## Y$_2$Pd$_3$Pt$_3$ (Pmmm, No. 47)
r²SCAN results
volume: 17 Å³/atom

## C$_6$H$_{18}$Cl$_2$CoN$_{18}$O$_4$ (P1, No. 1)
HSE results
computed band gap: 4.1 eV

## BaAg (Pnma, No. 62)
r²SCAN results
formation enthalpy: -0.3 eV/atom

## KLiSiP$_2$ (C2/m, No. 12)
HSE results
computed E$_g$ (direct): 1.21 eV
computed SOC-corrected band gap: 1.13 eV

## Sr3Al2Sn4 (C2/m)
r²SCAN results
remark: metallic, and in good metals electrons carry most of the heat
Pugh's ductility index (B/G): 1.69
v$_l$: 3.87 km/s
transverse sound velocity: 2.23 km/s
average sound speed v$_{avg}$: 2.47 km/s
T$_{Debye}$: 238 K
lower limit of lattice thermal conductivity: 0.48 W m-1 K-1

## La$_8$PtGe$_5$ (I$\bar{4}$, No. 82)
r²SCAN results
ω$_p$: 0.62 eV
root-mean-square Fermi velocity: 1.52 ×10⁵ m/s
figure of merit ρ$_{0λ}$: 213 ×10⁻¹⁶ Ω m²
lowest free-carrier plasma energy: 0.50 eV
maximum plasma energy ħω_p: 0.67 eV
resistivity–mean free path product along the best axis: 178 ×10⁻¹⁶ Ω m²

## Li$_4$ZnMnO$_6$ (C2, No. 5)
r2SCAN+U results
Mn quadrupolar coupling constant C$_Q$ (absolute value): 2.78 MHz
maximum manganese nuclear quadrupole resonance (NQR) frequency: 0.810 MHz

## YIr$_3$Ge$_2$ (P6/mmm, No. 191)
r²SCAN results
mean Bader atomic volume of yttrium: 15.3 Å3
mean Bader atomic volume of iridium: 20.4 Å3
mean Bader atomic volume of germanium: 12.8 Å3